DFT results

compound  space group  case  method  remark  residual electrical resistivity [μΩ·cm]  ratio of residual resistivity ρ0 to defect content [μΩ cm per % of sites]
cubic nickel monoaluminide (NiAl)  Pm-3m, #221  random distribution of V on the Al sublattice, 11.8 per 100 lattice sites, or 24% of the Al sites, begun with parallel moments, atoms at rest, averaged over directions, two spin channels in parallel  LDA + Kubo-Greenwood on PBEsol geometries  spin mixing could raise it  119  10